r2SCAN ΔSCF on r2SCAN+rVV10 geometries run on (101) face of alpha-cristobalite SiO₂ carrying 4.9 hydroxyls per square nanometre as single silanols, C atom (in C16H36MgN4; bonded to 2 N and C; one of 2 alike) of reacted bis(N,N'-diisopropylacetamidinato)magnesium (turned into C16H36MgN4 (with H2 from the slab, on O)), adsorbed at a surface density of 0.61 × 10¹⁴ per cm² (remark: its lab check passed, but had no case like this; other products may be lower) finished: BE(C 1s) relative to E_vac of the surface prior to adsorption (single-line experimental calibration) = 293.07 eV